{"formula": "supported Au_2 cluster on bare InP(110)", "case": "minimum-energy configuration found, non-reacted with the surface", "xc": "HSE06+D3(BJ)//r2SCAN+rVV10", "remark": "the same calculation in r2SCAN+rVV10 missed its lab check", "energy per atom to break the cluster up completely into isolated adatoms on the surface [eV]": 0.60, "single-atom removal energy, referenced to an isolated adatom on the surface [eV]": 1.19, "cluster binding energy per atom with respect to atoms in vacuum (> 0 if bound) [eV]": 2.96}
{"formula": "bare wurtzite ZnO(10-10)", "case": "C atom (in C5H7O2; bonded to O and 2 C; one of 2 alike) of reacted acetylacetone (enol) (split into C5H7O2 (on Zn) and H (on O)), coverage 0.75 per nm²", "xc": "r2SCAN on r2SCAN+rVV10 geometries", "remark": "other products may be lower; less sure, as electrons probably drifted into a level that the hole pulls down", "QTAIM charge of C in the presence of the core hole, including the hole's charge [e]": -0.40, "adsorbate's uptake of Bader electrons in response to core ionisation (overstates the charge transfer)": 0.28}
{"formula": "regular silicon–oxygen bond near the interface of SiO₂ on Si₀.₇₅Ge₀.₂₅(001) strained to silicon", "case": "0.8 Å into the amorphous SiO2 from interface 1, total charge 0, reaction: Si-O + NH3 → Si-NH2 + H-O", "xc": "r2SCAN + transition-state theory with a kT/h prefactor", "remark": "one path at one site in one model; may include a change elsewhere in the stack; not checked against measurements", "base-10 logarithm of the zero-point-corrected forward rate in s⁻¹ at 125 °C": -14.7, "base-10 logarithm of the zero-point-corrected forward rate in s⁻¹ at 400 °C": -3.2, "decadic logarithm of the ZPVE-corrected rate constant of the reverse reaction in s⁻¹ at 125 °C": 9.3, "decadic logarithm of the ZPVE-corrected rate constant of the reverse reaction in s⁻¹ at 400 °C": 11.0}
{"formula": "the gas-phase dissociative electron attachment e⁻ + BH2(NiPr2) → BH(NiPr2)⁻ + H", "xc": "CCSD(T)//ωB97X-D3(BJ)", "remark": "not checked against measurements", "thermodynamic threshold energy at 0 K [eV]": 4.45}
{"formula": "amorphous In-Ga-O with In:Ga = 1:2", "case": "In atom (bonded to 5 O; 3.80 Å from the defect) at interstitial H (charge -1; as H on metal; nearest metals Ga at 1.5 Å, Ga at 2.8 Å, Ga at 3.0 Å, Ga at 3.3 Å and In at 3.4 Å)", "xc": "r²SCAN", "remark": "not checked against measurements; a learned potential made the glass; usually not the lowest form at this charge; without the cell's charged background, about 0.2 eV higher per unit of positive charge; with the core hole its sign may differ", "initial-state contribution to the In 1s binding energy shift from the average over In atoms in the defect-free film [eV]": 0.03, "initial-state In 1s core-level binding energy shift relative to the same atom in the defect-free structure [eV]": -0.10}
{"formula": "tungsten (110) (clean starting surface, added hydrogen coverage 21.2 nm⁻²)", "case": "recoil ejection of W from the surface, W given momentum along the outward surface normal, 10 W-W and 4 W-H bonds to the rest of the surface, Δz = 1.21 Å below the highest atom, 0.85 nm² cell, 0 K", "xc": "r2SCAN molecular dynamics", "remark": "not checked against measurements; the free atom's calculated spin isn't the real one's", "outward E_kin of WH₄ after escape (estimate for 10.82 eV recoil) [eV]": 0.34, "outward E_kin of WH₄ after escape (estimate for 16.89 eV recoil) [eV]": 6.35}
{"formula": "CuCl₂ (001) surface", "case": "top Cu atom (originally bonded to 4 Cl) carrying 2 PF3, 1.67 nm² surface cell", "xc": "r2SCAN+rVV10", "remark": "a lower magnetic state may exist; an electron also moves, which the equation doesn't show; another spin state is close in energy; its electronic state is in doubt", "Bader net atomic charge (NAC) of Cu [e]": 0.56, "net Bader charge of all ligands [e]": 0.17, "distance the Cu atom is displaced outwards [angstrom]": 2.84, "bond length from the Cu atom to its nearest bonded surface atom [angstrom]": 2.29, "remaining back-bond count of the Cu atom to the surface": 2}
{"formula": "first intermediate for Si-O bond breaking with aqueous HF₂⁻ as the etching species (SiGe represented by the SiH₂(GeH₃)-OH cluster)", "case": "3 further explicit waters, etchant at 1 mol/L, associative path; at this point: adduct", "xc": "B3LYP-D4/C-PCM", "Si(central)–O(leaving) bond length [angstrom]": 1.888, "internuclear separation R(Si–F) of the new bond [angstrom]": 1.798, "∠(new bond, bond to LG) [deg]": 175}
{"formula": "O-site vacancy in amorphous quaternary In–Ga–Zn–O, In:Ga:Zn = 2:1:1", "case": "site-averaged", "xc": "HISS + transition-state theory with r2SCAN prefactors", "remark": "a learned potential made the glass; not checked against measurements; leaves out hops that are too fast for the theory, which lowers the mean", "log10 of the vacancy hop rate (s⁻¹), lowest-barrier hop, charge state +2, 250 °C": 6.2, "log10 of the vacancy hop rate (s⁻¹), lowest-barrier hop, charge state +2, 400 °C": 7.7}
{"formula": "Ge at the coincidence interface of Ru(0001) with Ta-terminated WC-type TaN(0001)", "case": "one solute atom per 1.01 nm², matched at 16:13 surface cells, rotated by 13.9°, TaN strained by 2.2% and 2.2%", "xc": "RPBE", "remark": "the same calculation in r2SCAN missed its lab check; an idealized interface, with no sites tried inside the TaN; the conductor would break within itself first", "Rice-Wang change in work of separation per solute atom, solute on the TaN fracture surface (negative if embrittling) [eV]": -0.90}
{"formula": "bare Si(111) reconstructed 2×2 with adatoms and rest atoms", "case": "O atom (in C2H4O2; bonded to C, and to Si of the surface) of reacted acetic acid (inserted into a surface Si-Si bond), coverage 0.65 × 10¹⁴ cm⁻²", "xc": "PBEsol ΔSCF on r2SCAN+rVV10 geometries", "remark": "the real surface's full reconstruction is left out; other products may be lower", "binding energy Eb of the oxygen 1s level with respect to the vacuum level of the surface without adsorbates (calibrated to one measured line) [eV]": 536.27}
{"formula": "stepped Ir(211) with an adsorbed layer of atomic H", "case": "15.1 H/nm²", "xc": "rev-vdW-DF2", "remark": "this method missed its lab check on pure metals", "mean adsorption energy per H atom relative to gaseous ½ H₂, negative if exothermic [eV]": -0.58}
{"formula": "MoSi₂", "sg": "I4/mmm", "case": "Cl at a vacancy trap on the Si sublattice, Cl with 5 Mo and 9 Si neighbors", "xc": "r²SCAN", "d_min(Cl-Mo) [angstrom]": 2.47, "d_min(Cl-Si) [angstrom]": 2.68, "off-centre distance of chlorine from the closest ideal silicon site (vacated) [angstrom]": 0.13}
{"formula": "monoclinic ZrO2", "sg": "P21/c", "case": "Ti on Zr's site next to interstitial F, charge -1", "xc": "r²SCAN", "Bader charge on a single Zr atom at 3.8 Å from the defect centre [e]": 2.68, "Bader charge on a single O atom at 4.4 Å from the defect centre [e]": -1.36, "Bader charge on a single O atom at 4.7 Å from the defect centre [e]": -1.35}
{"formula": "polar orthorhombic HfO₂", "sg": "Pca2₁", "case": "complex of O-site C and the O vacancy, charge -4, at a 3-fold site of O, C1 symmetry, atom: the defect's C, with 4 Hf as neighbours", "xc": "r²SCAN", "on-site force constant along the stiffest axis (all other atoms fixed) [eV/Å²]": 28.6, "on-site force constant along the intermediate principal axis (all other atoms fixed) [eV/Å²]": 22.8, "smallest eigenvalue of the on-site force-constant matrix with all other atoms held fixed [eV/Å²]": 9.36}
{"formula": "Sn adatom on Rh(111)", "xc": "RPBE", "remark": "the same calculation in r2SCAN+rVV10 missed its lab check on metal adatoms", "energy change on adsorbing an isolated atom on the surface (negative if bound) [eV]": -4.069}